Simulation summary

| Formula | Space group | Method | Shear modulus [GPa] | Young's modulus (Y) [GPa] | expt. |
|---|---|---|---|---|---|
| BeHfTe | P-3m1 | r2SCAN+rVV10 | 33 | 82 | - |
| Hf₂V₂C₃As | #194 | DFT (PBEsol) | 154 | 377 | - |
| MgSn₂Te₄ | #166 | r2SCAN+rVV10 | 16 | 41 | - |
| In4GeS8 | F-43m | DFT (r2SCAN) | 14 | 39 | - |
| Sn7O8 | P21/c | DFT (r2SCAN) | 25 | 59 | - |
| Gd4Cr4SiO20 | I41/a | DFT (r2SCAN) | 47 | 124 | - |
| Ni₈Cd₂Zn₅Al₂ | #139 | DFT (r2SCAN) | 40 | 110 | - |
| Y5TaWO12 | P-1 | DFT (r2SCAN) | 78 | 202 | - |
| RbPb₄(AsO₄)₃ | #173 | r2SCAN+rVV10 | 26 | 65 | - |
| LiMg₃IrPtGa₂ | #156 | r2SCAN+rVV10 | 36 | 96 | - |
| Ti₂Te₃ | #148 | r2SCAN+rVV10 | 41 | 96 | - |
| La2MgSnO6 | P21/c | DFT (r2SCAN) | 79 | 202 | - |
| Ta₂Se | #129 | r2SCAN+D4 | 44 | 111 | - |
| Ca₂Ru₂Al₂B | #139 | DFT (PBEsol) | 56 | 137 | - |
| Zr₂O₂Te | #164 | DFT (r2SCAN) | 25 | 72 | - |
| Cs₂Sc₄O₇ | #12 | r2SCAN+rVV10 | 36 | 95 | - |
| Hg₃Ga₂Sn₆I₁₄Br₂Cl₈ | #2 | DFT (r2SCAN) | 4 | 10 | - |
| Al₃O₄(OH) | #9 | DFT (r2SCAN) | 151 | 367 | - |
| BaIrGe₃ | #63 | DFT (r2SCAN) | 38 | 97 | - |
| Sc₅Hf₆N₁₂ | #12 | DFT (r2SCAN) | 171 | 413 | - |
| ThTaMoO6 | P21/c | r2SCAN+U+rVV10 | 75 | 200 | - |
| Sr₃LaAl₈ | #51 | DFT (r2SCAN) | 36 | 88 | - |
| Nb₂CSe₂ | #186 | r2SCAN+rVV10 | 45 | 111 | - |
| MoB₂ (molybdenum diboride) | #166 | DFT (r2SCAN) | 229 | 546 | MoB2 (phase not stated): Young's modulus 569 GPa |